At the hybrid DFT (HSE06) level, the CoPt2Ni(110) surface [Pmm2, #25] (8.6 Å thick film) shows a theoretical bandgap energy of 0.00 eV.
According to hybrid DFT (HSE06), the Mg2Pd3As2(010) surface [C2/m, #12] (9.2 Å thick film) has a theoretical bandgap energy of 0.00 eV.
According to BEEF-vdW, the Ru2CuAl3(010) surface [Cmmm, #65] (6.2 Å thick film) has a workfunction of 4.91 eV.
According to hybrid DFT (HSE06), a neutral Si self-interstitial in Ge11Si [R3, #146] (Si-rich environment, 48 atoms per supercell) (remark: doubtful: it includes the strain energy of another functional's geometry) has an E_f of 4.26 eV.
According to DFT (r2SCAN), O substituting for F in a sheet of AcFBrI (1 in 9) has a substitutional energy of 3.30 eV.
At the hybrid DFT (HSE06) level, the Ba3Sr2Ca(100) surface [Cmmm, #65] (13.3 Å thick film) shows a workfunction of 2.39 eV.
According to hybrid DFT (HSE06), the (010) surface of CaCoTeO5 [C2/c] (9.2 Å film) has a CBM depth below vacuum of 3.37 eV.
According to MACE-MPA-0 (machine-learned potential), a neutral H interstitial defect in SrMg3Ag2 [P6/mmm, #191] (36-atom supercell, elemental reference states) has an E_f of -0.45 eV.